Simulation summary

When RuSi (Pm-3m) (in tension along [210], other stresses relaxed) is calculated with r²SCAN (remark: past the first instability in r2SCAN), the distance between the Ru-Ru neighbours that the load stretches most (at 7.5% tensile strain) is 3.036 Å, the distance between the Ru-Ru neighbours that the load stretches most (at 10% tensile strain) is 3.084 Å, the distance between the Ru-Ru neighbours that the load stretches most (at 12.5% tensile strain) is 3.139 Å, the distance between the Ru-Ru neighbours that the load stretches most (at 15% tensile strain) is 3.199 Å, the distance between the Ru-Ru neighbours that the load stretches most (at 17.5% tensile strain) is 3.262 Å and the distance between the Ru-Ru neighbours that the load stretches most (at 20% tensile strain) is 3.322 Å. We ran r²SCAN on Ru (Fm-3m, No. 225) (in compression along [110], other stresses relaxed) and found that its distance between the Ru-Ru neighbours that the load stretches most (at 0% compressive strain) is 2.676 Å, its distance between the Ru-Ru neighbours that the load stretches most (at 0.8% compressive strain) is 2.676 Å, its distance between the Ru-Ru neighbours that the load stretches most (at 2% compressive strain) is 2.676 Å, its distance between the Ru-Ru neighbours that the load stretches most (at 4% compressive strain) is 2.679 Å and its distance between the Ru-Ru neighbours that the load stretches most (at 6% compressive strain) is 2.681 Å.